Crystal	Symmetry	System	Functional	Remark	Result	expt.
PdNi5Te3Se5	Cm	-	DFT (r2SCAN)	-	volume per atom 19.6 Å3/atom	-
TiNbO4	Pmma, no. 51	(1 0 0) surface plane, 3.9 Å thick	DFT (LDA)	doubtful	work function Φ 4.16 eV	-
AuCu4Sn3	Pmm2, no. 25	Zn replacing Au, substitution level 1/4	DFT (r2SCAN)	-	unit cell dimension a 4.187 Å; b lattice parameter 4.990 Å; c 6.864 Å; mean dopant-site bond length (CN = 6) 2.601 Å; per-atom volume change ΔV/V0 -0.599 %	-
Pb3S2Se	Immm, no. 71	(1 0 0) surface plane, 4.2 Å thick	DFT (r2SCAN)	-	mean nearest-neighbour distance 2.722 Å; film thickness measured between the outermost atomic centers 2.061 Å; minimum nearest-neighbour distance 2.694 Å	-
BaRuZnP	P4/nmm	-	DFT (r2SCAN)	-	ΔHf -0.69 eV/atom	-
SrCaTi2N4	P4mm	neutral Ti vacancy (site 1 of 2), 32-atom cell	MGGAC	-	largest local spin magnetic moment μ_spin 0.738 Bohr magnetons	-
CaMgIn	P4/nmm	(001) surface, 16.4 Å film	rVV10	doubtful	density of states within about 0.2 eV of the Fermi energy 0.602 states/eV per atom	-
Rh2Pd	P-3m1, no. 164	(0001) surface plane, 13.2 Å thick	DFT (r2SCAN)	-	surface energy γ 2.49 J m-2	-
ScInZnN	Cmcm	-	DFT (r2SCAN)	doubtful: the cell and its end members may not have kept one structure	E_mix (ref. Sc2ZnN and In2ZnN, both Cmcm) -203.5 meV/atom	-
KTaO3	C2/m, no. 12	neutral O vacancy (site 2 of 3), 30-atom supercell, elemental reference states	r²SCAN+rVV10	-	energy of formation 6.93 eV	-
CaMgLa4S6	P2/m	-	hybrid DFT (HSE06)	-	computed energy gap 0.00 eV	-
orthorhombic CoSe2	-	Al replacing Co, substitution level 1/8	optPBE-vdW	-	density of states within about 0.4 eV of the Fermi energy 0.706 states/eV per atom	-
Mg3Al2Se6	R3, no. 146	neutral native Al interstitial, 33-atom supercell	DFT-PBEsol	doubtful	net magnetic moment of the simulation cell (spin only) 0.334 Bohr magnetons; largest local spin magnetic moment μ_spin 0.046 Bohr magnetons	-
Ag6SnSb	P-6m2	-	hybrid DFT (HSE06)	-	computed energy gap 0.00 eV	-
CdSiP2 chalcopyrite	-	-	DFT (r2SCAN)	-	unit cell dimension a 5.695 Å; c 10.48 Å	a = 5.678, c = 10.423 Å (tetragonal)
Hf2Fe3Al	P6_3/mmc, no. 194	Sc replacing Hf, substitution level 1/12	AM05	-	density of states within about 0.4 eV of the Fermi energy 0.696 states/eV per atom; spin polarisation in the vicinity of the Fermi level 0.06 %; net magnetic moment of the simulation cell (spin only) 19.97 Bohr magnetons; largest local spin magnetic moment μ_spin 1.402 Bohr magnetons	-
orthorhombic CuGeO3	-	Sb replacing Cu, substitution level 1/8	r²SCAN+D3(BJ)	not the ground state	net magnetic moment of the simulation cell (spin only) 6 Bohr magnetons; largest local spin magnetic moment μ_spin 0.721 Bohr magnetons	-
HfTiO4	I41md	-	DFT (r2SCAN)	-	Voigt–Reuss–Hill shear modulus 108.9 GPa; Hill-averaged Young's modulus 281.4 GPa; E_mix (ref. TiO2 and HfO2, both P42/mnm) 22.61 meV/atom; Hill-averaged Poisson ratio 0.292; longitudinal wave speed cL in a polycrystal 7.282 km s⁻¹; polycrystalline transverse sound velocity 3.944 km s⁻¹	-
CsHg2GaTe4	I222, no. 23	-	DFT (r2SCAN)	-	volume per atom 40.1 Å3/atom	-
Cr2TaNbF12	I4/mmm	-	DFT (LDA)	-	computed energy gap 0.00 eV	-
Na2IrO4	C2/m	(001) surface, 5.2 Å film	DFT (r2SCAN)	-	computed energy gap 0.00 eV	-
KP	P2_12_12_1, no. 19	(1 0 0) surface plane, 9.0 Å thick	HISS	doubtful: it includes the strain energy of another functional's geometry	surface energy γ 0.47 J m-2	-
BaAs3	P2_1/c, no. 14	(0 0 1) surface plane, 8.5 Å thick	r²SCAN+D3(BJ)-ATM	-	ionization potential (IP) 3.72 eV	-
Bi2InSe4I	C2/m, no. 12	-	evGW@r²SCAN	-	computed largest energy gap near the Fermi level 2.095 eV; computed gap between the highest occupied and lowest unoccupied levels 2.095 eV	-
Pd4Al	P2_13, no. 198	-	PET-MAD-S 1.6 (machine-learned potential)	-	volume per atom 14.7 Å3/atom	-
Cs2ThBr5I	I4mm	neutral H interstitial, 36-atom cell	hybrid DFT (HSE06)	doubtful	largest local spin magnetic moment μ_spin 0.856 Bohr magnetons	-
Y5NiSe4	I4/m, no. 87	(1 0 0) surface plane, 8.9 Å thick	hybrid DFT (HSE06)	doubtful: it includes the strain energy of another functional's geometry	surface energy γ 1.01 J m-2	-
Rb2PtAs2	Cmcm	(100) surface, 6.6 Å film	hybrid DFT (HSE06)	-	EA 0.98 eV	-
YbCeSe3	Cmcm, no. 63	(1 1 0) surface plane, 15.2 Å thick	MS0	4f levels left out	EA 4.94 eV	-
Cd2ZnSeTe2	Cm, no. 8	(0 1 0) surface plane, 4.4 Å thick	hybrid DFT (HSE06)	-	computed energy gap 2.92 eV	-
Bi3InSb2Te9	Cm	-	HSE06+D3(BJ)	-	computed minimum direct band gap 0.879 eV; directionally averaged hole effective mass (harmonic mean) 0.284 m₀	-
Rb	I4/mmm	(001) surface, 21.3 Å film	DFT-PBEsol	-	surface energy γ 0.11 J m-2	-